## vacuum-separated ZrO2 (110) slab containing 8 cation planes and constructed from the non-centrosymmetric orthorhombic structure (space group Pca2_1), in-plane variable-cell relaxation, area A taken as cut, bare surfaces, polar axis ∥ [001]
r2SCAN+rVV10 results
remark: not checked against measurements
layer-resolved ECoN averaged over both slab faces, cation layer 1 from the surface: 5.2
layer-resolved ECoN averaged over both slab faces, cation layer 2 from the surface: 6.6
layer-resolved ECoN averaged over both slab faces, cation layer 3 from the surface: 6.8
layer-resolved ECoN averaged over both slab faces, cation layer 4 from the surface: 6.8

## a free-standing (011) film of 7 cation layers cut from polar orthorhombic (Pca21) HfO2, polar axis c, bare
r2SCAN+rVV10 results
remark: not checked against measurements; it may have no barrier to the lower form; only metastable
effective coordination number CN_eff for cation plane 1, starting from the surface with positive polarization charge: 5.3
effective coordination number CN_eff for cation plane 2, starting from the surface with positive polarization charge: 6.7
effective coordination number CN_eff for cation plane 3, starting from the surface with positive polarization charge: 6.3
effective coordination number CN_eff for cation plane 4, starting from the surface with positive polarization charge: 6.4
effective coordination number CN_eff for cation plane 5, starting from the surface with positive polarization charge: 6.6
effective coordination number CN_eff for cation plane 6, starting from the surface with positive polarization charge: 6.3

## vacuum-separated Hf0.5Zr0.5O2 (011) slab containing 8 cation planes and constructed from the non-centrosymmetric orthorhombic structure (space group Pca2_1), polar c axis, layer-by-layer Hf/Zr ordering, 1 adsorbed HF per face per 37 Å² surface unit cell
r2SCAN+rVV10 results
remark: not checked against measurements; it may have no barrier to the lower form; only metastable
effective coordination number CN_eff for cation plane 1, starting from the surface with positive polarization charge: 5.7
effective coordination number CN_eff for cation plane 2, starting from the surface with positive polarization charge: 6.9
effective coordination number CN_eff for cation plane 3, starting from the surface with positive polarization charge: 6.3
effective coordination number CN_eff for cation plane 4, starting from the surface with positive polarization charge: 6.5
effective coordination number CN_eff for cation plane 5, starting from the surface with positive polarization charge: 6.3
effective coordination number CN_eff for cation plane 6, starting from the surface with positive polarization charge: 6.6